## GeMg4N8Si3 [No. 1]
GGA-PBEsol results
mean atomic volume: 10.9 Å³ per atom